Calculated properties

In4RhCa (#51), crystal structure from r²SCAN, cell edges b, c, a in order of increasing length
functional: r2SCAN + SOC
ballistic conductance per unit area across the (111) plane: 0.289 ×10¹⁵ S/m²

Rh2CaSi2 (#139), r²SCAN geometry
functional: HSE06
ballistic conductance per unit area across the (001) plane: 0.535 ×10¹⁵ S/m²
ballistic conductance per unit area across the (100) plane: 0.408 ×10¹⁵ S/m²
ballistic conductance per unit area across the (110) plane: 0.400 ×10¹⁵ S/m²
ballistic conductance per unit area across the (101) plane: 0.428 ×10¹⁵ S/m²
ballistic conductance per unit area across the (111) plane: 0.409 ×10¹⁵ S/m²

Al2Pt3Sr (#191)
functional: r2SCAN
remark: not checked against measurements; the lattice has imaginary phonons at 295 K in one or more functionals
ballistic conductance per unit area across the (0001) plane: 0.754 ×10¹⁵ S/m²
ballistic conductance per unit area across the (10-10) plane: 0.266 ×10¹⁵ S/m²
ballistic conductance per unit area across the (11-20) plane: 0.281 ×10¹⁵ S/m²
ballistic conductance per unit area across the (10-11) plane: 0.641 ×10¹⁵ S/m²
orientation-averaged ballistic conductance per unit area: 0.485 ×10¹⁵ S/m²

In9Ni4La11 (#65), at the r2SCAN equilibrium geometry, lattice constants ordered c < a < b
functional: LAK
ballistic conductance per unit area across the (001) plane: 0.346 ×10¹⁵ S/m²
ballistic conductance per unit area across the (100) plane: 0.134 ×10¹⁵ S/m²
ballistic conductance per unit area across the (010) plane: 0.146 ×10¹⁵ S/m²
ballistic conductance per unit area across the (110) plane: 0.144 ×10¹⁵ S/m²
ballistic conductance per unit area across the (101) plane: 0.339 ×10¹⁵ S/m²
ballistic conductance per unit area across the (011) plane: 0.344 ×10¹⁵ S/m²

Ti2PbC (P63/mmc)
functional: PBEsol
remark: not checked against measurements
ballistic conductance per unit area across the (0001) plane: 0.299 ×10¹⁵ S/m²
ballistic conductance per unit area across the (10-10) plane: 0.683 ×10¹⁵ S/m²
ballistic conductance per unit area across the (11-20) plane: 0.682 ×10¹⁵ S/m²
ballistic conductance per unit area across the (10-11) plane: 0.678 ×10¹⁵ S/m²
orientation-averaged ballistic conductance per unit area: 0.589 ×10¹⁵ S/m²

Pt5Ga3 (Cmmm), r2SCAN structure, axes c < a < b
functional: HSE06
remark: the lattice has imaginary phonons at 295 K in one or more functionals
ballistic conductance per unit area across the (001) plane: 0.536 ×10¹⁵ S/m²
ballistic conductance per unit area across the (100) plane: 0.651 ×10¹⁵ S/m²
ballistic conductance per unit area across the (010) plane: 0.319 ×10¹⁵ S/m²
ballistic conductance per unit area across the (110) plane: 0.528 ×10¹⁵ S/m²
ballistic conductance per unit area across the (101) plane: 0.552 ×10¹⁵ S/m²
ballistic conductance per unit area across the (011) plane: 0.508 ×10¹⁵ S/m²

D024 Pt3Ti (#194), r²SCAN geometry
functional: r2SCAN + SOC
ballistic conductance per unit area across the (0001) plane: 0.118 ×10¹⁵ S/m²
ballistic conductance per unit area across the (10-10) plane: 0.0701 ×10¹⁵ S/m²
ballistic conductance per unit area across the (11-20) plane: 0.0711 ×10¹⁵ S/m²
ballistic conductance per unit area across the (10-11) plane: 0.0860 ×10¹⁵ S/m²

Au2InGa2 (P63/mmc), r2SCAN structure
functional: HSE06
ballistic conductance per unit area across the (0001) plane: 0.481 ×10¹⁵ S/m²
ballistic conductance per unit area across the (10-10) plane: 0.687 ×10¹⁵ S/m²
ballistic conductance per unit area across the (11-20) plane: 0.697 ×10¹⁵ S/m²
ballistic conductance per unit area across the (10-11) plane: 0.674 ×10¹⁵ S/m²